With PBEsol, we obtain for monoclinic TiZrHf$_2$O$_8$ in P2/m, monoclinic (+1% uniaxial strain parallel to [001]) a m$_h$* (harmonic average over directions) of 2.035 m0, a strain-induced change in total energy of 0.464 meV per atom and a longitudinal stress in uniaxial tension (+) or compression (−) of 1.359 GPa.